Simulation summary

* PbGe12Si11O48 in C2: HSE theoretical bandgap 4.65 eV
* SrIr2P2 in P3221: r²SCAN bulk modulus 143 GPa
* monoclinic LaSe2 in P21/c, point defect H_i: the study of a defect (r²SCAN, against HSE06's band edges) defect formation energy E_f (EF at midgap, most favorable chemical potentials) 1.70 eV
* monoclinic Ti2W3N5 in Cm: r²SCANh theoretical density 12.17 g/cm³, E_compound − E_competing phases 39 meV/atom
* tetragonal MgIr2Be2 in P4/mbm, (100) surface: r²SCAN WF 3.56 eV
* triclinic In2Mo5O10 in P-1, (001) surface: r²SCAN (remark: on (001), next to In and O) energy barrier for dissociating gaseous H2 on the surface (r²SCAN) 1.63 eV, r2SCAN H2* dissociation barrier 1.71 eV, ETS for H2 dissociation in r2SCAN 1.63 eV
* orthorhombic RbB4CN3 in Pmma: r²SCAN ΔHf -1.02 eV/atom
* hexagonal ScZr2SnN2 in P63/mmc, (20-21) surface: r²SCAN γ_surf 1.47 J m⁻²